DFT results

We ran HSE06 on In3AlAs3P (Pmm2) and found that its average distance between As and its 4 nearest neighbours is 2.599 Å.

We ran HSE06 on Ni2Ge (P63/mmc) (+0.5% biaxial strain in the (11-20) plane) and found that its calculated E_gap is 0.00 eV.

When Zn3SSeTe (Imm2, orthorhombic) is calculated with rev-vdW-DF2, the atomic volume is 24.1 Å³ per atom.

When AuCu2SbS4 (I-42m, tetragonal) (-2% axial strain in the [001] direction) is calculated with PBEsol+D3(BJ), the D(E) averaged from about 0.2 eV below to about 0.2 eV above EF is 0.141 states/eV per atom.

When silicon dioxide (P6_322, hexagonal) (+2.4% axial strain in the [0001] direction) is calculated with GGA-PBEsol, the minimum optical phonon frequency ω_min at the Γ point (imaginary modes negative) is 38.76 cm-1.

We ran r²SCAN on Fr2WOCl5 (I4mm, tetragonal) (remark: doubtful: two programs disagree under PBEsol) and found that its minimum first-shell distance around W is 1.703 Å and its largest W–ligand distance in the first coordination shell is 1.703 Å.

We ran HSE06 on InGa3P4 (R3m, rhombohedral) and found that its calculated E_gap is 1.91 eV.

When KNa2Sb (Fm-3m, cubic) (+1.6% (001) biaxial strain) is calculated with LDA, the atomic volume is 27.0 Å³ per atom.

When Cs2TeO4 (I4/mmm) is calculated with SCAN+rVV10, the calculated E_gap is 1.44 eV.

When RhNi (P4/mmm, tetragonal) is calculated with PET-OMAD-S (machine-learned potential), the Voigt–Reuss–Hill shear modulus is 117.7 GPa, the E_Hill is 306.3 GPa, the C11 is 433.3 GPa, the C12 is 155.3 GPa, the C13 is 203.5 GPa and the C33 is 328.1 GPa.

We ran GGA-PBEsol on Ta2VPt (P4/mmm) (remark: without LO-TO splitting) and found that its highest optical phonon frequency at Γ is 265 cm-1.

We ran r²SCAN on CuSbS (C2/m, monoclinic) (P = 3 GPa) and found that its D(E) averaged from about 0.2 eV below to about 0.2 eV above EF is 0.650 states/eV per atom.

We ran r²SCAN on Sc3Mn2Pd (P4/mmm, tetragonal) and found that its formation enthalpy is -0.36 eV/atom.

We ran GGA-PBEsol on CaIrPd (Imma, orthorhombic) and found that its minimum optical phonon frequency ω_min at the Γ point (imaginary modes negative) is 85.99 cm-1, its total EPC strength λ is 0.311 and its electron mean free path λ (300 K) is 9.132 nm.

We ran GGA-PBEsol on MnSc2O (R3m, rhombohedral) and found that its longitudinal acoustic velocity (polycrystalline average) is 6.294 km s⁻¹, its vt (polycrystal) is 3.644 km s⁻¹ and its Debye temperature (elastic) is 497.5 K.

We ran GGA-PBEsol on Na2Ca2SbBi (P4mm, tetragonal) and found that its electron effective mass is 0.43 m_0.